Calculated properties

crystal, symmetry, system, functional, bulk modulus B0 [GPa]
CrIn31Sn16Se16, P2, -, r2SCAN+rVV10, 41
SrLaMgNbO6, Pc, spin-restricted, r²SCAN, 148
Gd3Y5O12, R-3, -, r²SCAN, 146
LiLaBi2, P4/nmm, -, r2SCAN+rVV10, 45
La7Bi3N2, I4/mmm, -, r2SCAN+rVV10, 64
Ta3AlC2, P63/mmc, -, LDA, 247
NiAs-type titanium monoantimonide, -, -, GGA-PBEsol, 100
Na3La9O3(BO3)8, P-62m, -, r²SCAN, 118
CeThN2, R-3m, -, r²SCAN, 138
Cu3SI, P21, -, r2SCAN+rVV10, 34
BaGd2NiO5, Immm, -, r2SCAN+U+rVV10, 144
Ta5VC6, C2/m, -, r²SCAN, 315
KZr2Te6, Immm, -, r2SCAN+rVV10, 38
CoHf6N4, Cmcm, -, r²SCAN, 221
Al2Ti5N3, R-3m, -, r²SCAN, 182
Y3Te2, Pnma, -, r2SCAN+rVV10, 68
TmRhSb, Pnma, -, r²SCAN, 126
ThMg2Si2, P4/mmm, -, r²SCAN, 85
NdCo9Si4, I4/mcm, -, r²SCAN, 196
Cu16Zn8Sn7WS32, I-4, -, r²SCAN, 78
BiF4, I41/amd, -, r²SCAN, 54
colquiriite-type LiCaGaF6, -, -, r2SCAN+rVV10, 74
Zn8OsTa7O28, P1, -, r²SCAN, 132
Ca2GaSn, Amm2, -, r²SCAN, 42
K11In6Bi9, P-1, -, r2SCAN+rVV10, 22
Te5O4F22, I41/a, -, r2SCAN+rVV10, 16
Ti3P, Cmcm, -, r²SCAN, 148
Ag2InGaTe4, I-4, -, r2SCAN+rVV10, 47
Cs8Au8OsI15Br8, Cm, -, r2SCAN+rVV10, 14
Sc2AsS, R-3m, -, r²SCAN, 96
Ni4Al, I4/m, -, r²SCAN, 201
ScRhSi2, Pnma, -, r²SCAN, 150